r2SCAN+rVV10 predicts that one N2 molecule on free-standing graphene with a six-atom hole (one ring) whose 6 rim atoms each carry one H (remark: r2SCAN+rVV10 missed its lab check on the few such cases measured) has an energy of the penetration transition state with respect to the free gas of 1.83 eV, a physisorption binding energy E_b (negative for a bound state) of -0.156 eV and an activation barrier E_a for the physisorbed species to penetrate the sheet of 1.99 eV.